{"formula": "Sc2NS", "sg": "P63/mmc", "case": "(11-20) surface, 6.6 Å film", "xc": "optPBE-vdW", "E_vac − E_F [eV]": 3.26}
{"formula": "BaSr2Au6", "case": "(10-10) film, about 7 Å thick ({11-20} on the underlying hexagonal axes), with Ag for the outermost Au", "xc": "DFT-PBEsol", "mean distance to the closest neighbouring atom [Å]": 2.913, "distance between the outermost atomic planes [Å]": 4.888, "distance from a substituent to the closest unsubstituted atom of the slab [Å]": 2.790}
{"formula": "hexagonal Sr-Zn-Ga compound SrZn3Ga2", "sg": "P6/mmm", "case": "neutral zinc-on-gallium antisite, 36-site supercell, all Δμ = 0 relative to the elemental phases", "xc": "hybrid DFT (HSE06)", "remark": "doubtful: it includes the strain energy of another functional's geometry", "formation enthalpy [eV]": -0.09}
{"formula": "orthorhombic La-Pd-Cu compound La2Pd2Cu", "sg": "Immm", "case": "neutral copper monovacancy, 40-site supercell, all Δμ = 0 relative to the elemental phases", "xc": "DFT (r2SCAN)", "formation enthalpy [eV]": 0.94}